DFT results

| Compound | Space group | System | Functional | Remark | Result |
|---|---|---|---|---|---|
| ZrWN₂ | P6̄m2 | neutral Nᵢ, relative to the pure elements, supercell of 32 atoms | r²SCAN+SOC | doubtful: it includes the strain energy of another functional's geometry | defect formation energy -1.6 eV |
| ordered Hf₁.₅Ti₀.₅Pd (110) surface | P4mm | film thickness 9.1 Å | HSE06 hybrid DFT | doubtful: it includes the strain energy of another functional's geometry | γ_surf 1.9 J/m^2 |